First-principles data

[HSE06 at r²SCAN's lattice] alpha-Al2O3 (R-3c), C on O's site, charge 0, C2 symmetry: average C–Al bond length over 2 bonds to the defect C = 1.932 Å